Calculated properties

Bi1 F1 O1 [R$\bar{3}$m, No. 166] | HSE06@PBE | calculated VBM–CBM gap: 4.21 eV; vs observed: Bi1 F1 O1 (P4/nmm): band gap = 3.64 eV